Calculated properties

PBEsol run on Ni2Pt2GeSi3 (space group Pm, No. 6), (1,1) superlattice finished: density ρ = 10.06 g/cm3, nearest-neighbor distance averaged over all atoms = 2.345 Å, a-axis lattice constant = 5.315 Å, cell length b = 3.508 Å, c-axis length = 5.880 Å, β angle of the conventional unit cell = 90.30 degrees
PBE+D3(BJ) run on 2H-WSe2 (space group P63/mmc, No. 194) finished: density ρ = 9.521 g/cm3, nearest-neighbor distance averaged over all atoms = 2.536 Å, a-axis lattice constant = 3.281 Å, c-axis length = 12.79 Å, mean bond length at the Se site for 3-fold coordination = 2.536 Å; vs experiment: density = 9.32 g/cm³, a = 3.28, c = 12.98 Å (hexagonal)